DFT results

| compound | symmetry | method | volume [Å³ per atom] |
|---|---|---|---|
| Sn5P12S5 | Pm | r2SCAN+rVV10 | 22.7 |